- SnCdCs$_2$Cl$_6$ [Fm$\bar{3}$m, no. 225], bromine-for-chlorine substitution, 1 in 18: r2SCAN meta-GGA substitutional energy 0.35 eV
- orthorhombic zinc germanium dinitride [Pna2$_1$, no. 33], boron-for-germanium substitution, 1 in 8: LAK (remark: doubtful: it includes the strain energy of another functional's geometry) substitutional energy 1.42 eV
- Sn2CaBaO6 [Pmn2_1], N_O center (site 1 of 4), on 1 of 24 sublattice sites: HSE06 hybrid DFT (remark: doubtful: it includes the strain energy of another functional's geometry) substitutional energy 5.16 eV
- NaCsSe [P4/nmm, no. 129], cadmium-for-sodium substitution, 1 in 8: PET-OMat-S (machine-learned potential) substitutional energy 1.58 eV